{"compound": "low-cristobalite SiO2(101) carrying 4.9 single (Q³) SiOH groups per 100 Å²", "system": "reaction O-GaEt2* + N2H4 → O-GaEt(NHNH2)* + C2H6 (co-reactant's ligand exchange; following O-H* + GaEt3 → O-GaEt2* + C2H6; the grafted Ga is bonded to one O and one OH of the surface), in-plane supercell area of 1.63 nm²", "method": "r2SCAN+rVV10", "remark": "includes a rearrangement of the surface", "zero-point vibrational energy (ZPVE) correction to the adsorption energy prior to reaction [eV]": 0.06}